First-principles data

gamma-Nb4N3 (space group I4/mmm), Ir substituting for Nb (5-fold site), 1 in 20; r2SCAN meta-GGA; density of states within about 0.4 eV of the Fermi level: 0.415 states/eV per atom
Mg2Cd3SSe4 (space group R3m), (11-20) surface, 4.2 Å film; r2SCAN meta-GGA; ionization energy: 6.29 eV
ZnSnSbBi, (11-20) thin film, about 9 Å thick, orientation given in the ordered crystal's axes, with arsenic in place of the outermost bismuth; r2SCAN meta-GGA; ionization energy: 4.69 eV
cobalt chromium arsenide CoCrAs2 (space group Pmn2_1), (100) face, 3.5 Å thin film; r2SCAN meta-GGA; mean distance to the nearest neighbour: 2.417 Å; distance between the film's outermost nuclei: 2.579 Å; shortest distance between two atoms: 2.417 Å
mercury selenide HgSe (space group P4_2/mnm), indium-on-mercury substitution (InHg), 1/16 substitution; r2SCAN meta-GGA; calculated gap between filled and empty levels: 0.000 eV
CoNi2CuAl4 intermetallic (space group R-3m), silver-on-nickel substitution (AgNi), 1/8 substitution; SevenNet-l3i5 (machine-learned potential); substitution energy: 1.82 eV
Pd3In2Sb (space group Cmcm), (100) surface, 12.2 Å film; DFT (PBEsol); work function: 4.40 eV
CdSbO2F (space group P2_1/m), two-dimensional (2D) nanosheet, 1-layer-thick film; r2SCAN+D3(BJ); electron affinity: 3.50 eV
Ti4Ru2NiAl9 (space group P4mm); DFT (PBEsol); density of states within about 0.4 eV of the Fermi level: 0.686 states/eV per atom
Pd5Zn6 intermetallic (space group C2/m), (110) face, 10.5 Å thin film; PET-OMat-S (machine-learned potential); surface energy: 1.08 J/m2
SrPd4Al8 intermetallic (space group C2/m), neutral palladium-on-aluminum antisite (PdAl) (10-fold site), 26-atom cell, chemical potentials of the pure elements; r2SCAN meta-GGA; formation energy: -0.17 eV
lead manganese oxide PbMn2O6 (space group P-31m); DFT-LDA (remark: not the ground state); calculated band gap: 0.00 eV